DFT results

Crystal & Symmetry & Method & Surface energy per unit area [J m-2] \\
\hline
HfMn3Co3Ru(10-11) surface & R-3m, no. 166 & DFT-r2SCAN & 2.3 \\